Calculated properties

When the ligand transfer F* + SnCl4 → Cl* + SnFCl3, which hands Cl to a top La atom (originally bonded to 9 F) on LaF3(0001) (1.33 nm² cell) is calculated with transition-state theory on HSE06-D3(BJ)//r2SCAN+rVV10 (remark: r2SCAN+rVV10 missed its lab check on barriers; a lower path may exist; the products lie above the transition state), the log10 of the rate of crossing the barrier in s⁻¹ (from the gas at 1 Torr, per free site, 250 °C) is 2.0, the log10 of the rate of crossing the barrier in s⁻¹ (from the gas at 1 Torr, per free site, 350 °C) is 1.6, the log10 of the rate constant of crossing the barrier in s⁻¹ (from the adsorbed state, 150 °C) is -0.3, the log10 of the rate constant of crossing the barrier in s⁻¹ (from the adsorbed state, 250 °C) is 2.1 and the log10 of the rate constant of crossing the barrier in s⁻¹ (from the adsorbed state, 350 °C) is 3.6. We ran r2SCAN on r2SCAN+rVV10 geometries on a C atom (in a molecule with no bond to the surface; bonded to 3 H and O; one of 3 alike) of intact adsorbed SiPh(OMe)3 on hydroxylated (0001) surface of α-Al2O3 with a bridging OH density of 15.3 nm⁻² (at a coverage of 0.73/nm²) and found that its Bader charge of C (ground state) is 0.45 e, its Bader charge of C (with the core hole, counting its charge) is -0.59 e, its adsorbate's gain of Bader electrons with the core hole (which overstates the charge transfer) is 0.06 and its range of the initial-state C 1s shifts over the like atoms (highest less lowest) is 0.23 eV. We ran B3LYP-D4/C-PCM with 12 explicit outer waters on [HgBr(H2O)5]+ (solvent: water) (geometry: octahedral, multiplicity: 1) and found that its mean bond length from Hg to Br is 2.552 Å, its mean bond length from Hg to water is 2.548 Å, its number of hydrogen bonds donated to the outer waters is 10 and its number of hydrogen bonds accepted from the outer waters is 6. We ran HSE06 on r2SCAN+rVV10 geometries on polar orthorhombic (Pca21) Hf0.5Zr0.5O2 with Si on 3.12% of the cation sites and Ce on 3.12% of the cation sites (stress-free, one quasi-random Hf15Zr15SiCeO64 cell, uniform polarization reversal with the polar and spacer layers swapping roles) (remark: another path to the same state is lower) and found that its calculated band gap (at the transition state) is 4.19 eV. We ran HSE06 ΔSCF on r2SCAN+rVV10 geometries on a Cl atom (bonded to Ta) of intact adsorbed TaCl5 on MgO(100) (clean surface) (at a coverage of 0.71/nm²) (remark: not checked against measurements; a bond of the surface opens) and found that its core-level Cl 2p3/2 binding-energy shift (relative to Cl bonded to Ta in gaseous TaCl5, a mean over 5 such atoms) is -3.06 eV. When a single Ag atom adsorbed on Ta(100) is calculated with transition-state theory on PBEsol with r2SCAN+rVV10's prefactor (remark: the same calculation in r2SCAN+rVV10 missed its lab check on barriers), the rate per path of hopping in the easiest direction (25 °C) is 740 s⁻¹, the rate per path of hopping in the easiest direction (100 °C) is 57000 s⁻¹, the rate per path of hopping in the easiest direction (250 °C) is 8e+06 s⁻¹ and the rate per path of hopping in the easiest direction (400 °C) is 1.2e+08 s⁻¹. When Mn_i diffusion in cubic NbC (columbium carbide) (Fm-3m) is calculated with DFT-r2SCAN, the Bader charge of Mn (in the lowest state) is 0.60 e, the magnetic moment of Mn (in the lowest state) is 1.48 μB, the relaxation volume (in the lowest state) is 16.8 Å³, the shortest Mn-C distance (in the lowest state) is 1.92 Å and the shortest Mn-Nb distance (in the lowest state) is 2.32 Å. We ran DFT-HSE06 on Sr on Zr's site next to a vacancy of O in monoclinic ZrO2 (P21/c) (charge -1, spin 1/2, on the O site with 3 Zr at a mean 2.09 Å, about C1 symmetry, nucleus: Zr with 6 O at 2.07 to 2.18 Å, with the most spin) (remark: hardly checked against measurements for such a metal; much of the isotropic part may be the PAW potential's error; the isotropic part is numerically unsure by about 3 MHz; the orbital term is left out, and may be large; the isotropic part lacks core polarization) and found that its isotropic ⁹¹Zr hyperfine coupling a is -121 MHz. When the band of the skeletal bend at Si bonded to two C, N and O (2 modes per cell) at the reacting site after the step O-H* + SiMe2(NMe2)2 → O-SiMe2(NMe2)* + HNMe2 on hydroxylated m-HfO2(-111) surface (OH coverage: 2.3 nm⁻² terminal, 2.3 nm⁻² bridging) (simulation cell of 1.3 nm²) is calculated with DFT-PBEsol (remark: such values missed their lab check in r2SCAN+rVV10; the product may have lower forms; less sure, as it couples to atoms that were held), the harmonic wavenumber (intensity-weighted mean) is 349 cm-1. We ran r2SCAN+rVV10//rev-vdW-DF2 on the reaction Co(Me-amd)2* → Co(CH3NC(CH2)NCH3)(Me-amd)* + H* on Si-terminated CoSi2(111) precovered with 8.1 H per nm² (1.49 nm² cell, Me-amd: N,N'-dimethylacetamidinate) (remark: the same calculation in rev-vdW-DF2 missed its lab check on clean surfaces' barriers; the layer has a lower arrangement that the search missed; the clean surface was searched harder than the layer; may be bound too weakly, as this method favours another spin) and found that its energy of the transition state less that on the clean surface, both relative to the gas is 0.98 eV. When an Ir substitutional on Al in monoclinic Al7BN8 (Cm) (ordered alloy, Wyckoff position 4b, coordinated by 4 N at an average distance of 1.90 Å) is calculated with DFT-r2SCAN (remark: the spin is unsure), the unpaired electrons (charge -4) is 0.0, the local moment on the Ir atom (charge +3, in its PAW sphere) is 0.40 μB, the local moment on the Ir atom (charge +1, in its PAW sphere) is 0.56 μB, the local moment on the Ir atom (charge -1, in its PAW sphere) is 0.42 μB and the local moment on the Ir atom (charge -3, in its PAW sphere) is 0.58 μB. We ran HSE06 ΔSCF on r2SCAN+rVV10 geometries on an O atom (bonded to 2 O) of intact adsorbed O3 on GaAs(110) (clean surface) (at a coverage of 0.74/nm²) (remark: not checked against measurements; at best metastable, as a reacted form is lower; a bond of the surface opens; less sure, as electrons probably drifted into a level that the hole pulls down) and found that its core-level O 1s binding-energy shift (relative to O bonded to 2 O in gaseous O3) is -8.96 eV. When a Ca substitutional on Sb in stibnite (diantimony trisulfide) (Wyckoff position 4c, coordinated by 6 S at an average distance of 2.84 Å, most favourable growth conditions, Δμ_Ca = -4.95 eV and Δμ_Sb = -0.8 eV relative to the elemental phases) is calculated with r2SCAN+rVV10 with HSE06 band edges (remark: a lower state may be missing; not checked against measurements), the formation energy with Fermi level at valence band top (charge +1) is 0.04 eV, the formation energy with Fermi level at valence band top (charge -1) is 1.01 eV and the formation energy with Fermi level in mid gap is 0.09 eV. When the N self-interstitial complexed with the N self-interstitial in AlN (aluminium nitride) (charge -1, spin 1/2, about C1 symmetry, nucleus: N with 1 N at 1.33 Å and 3 Al at 1.90 to 2.04 Å, part of the defect and with the most spin) is calculated with DD-PBE0 on HSE06 geometries, the isotropic ¹⁴N hyperfine coupling a is 15.8 MHz, the axial ¹⁴N hyperfine coupling b (A∥ = a + 2b) is 28.2 MHz, the quadrupole coupling eQVzz/h of ¹⁴N is -5.29 MHz and the net spin on the atom (in its Voronoi cell) is 0.474 electrons. When a free-standing 0.94 nm diameter [001] nanowire of Al3Hf (I4/mmm) (D022 structure, 36 atoms per repeat, as Al27Hf9, 300 K, current along the wire) is calculated with RPBE on rescaled r2SCAN geometries (remark: not checked against measurements; partly reconstructed from the ideal cut; a lower structure may have been missed), the ballistic conductance is 1.92 G₀, the ballistic conductance per cross-sectional area is 0.210 ×10¹⁵ S/m², the ratio to the bulk's ballistic conductance per area is 0.453 and the ratio to the bulk's conductivity (at the same constant relaxation time) is 0.113. We ran r2SCAN+rVV10 on the reaction Cl* → Cl(g) (desorption of a radical) at a surface Al atom on AlSb (110) surface, otherwise clean (with a bare neighbouring Sb atom, 1.61 nm² surface cell) and found that its length of the Al-Cl bond before it breaks is 2.13 Å.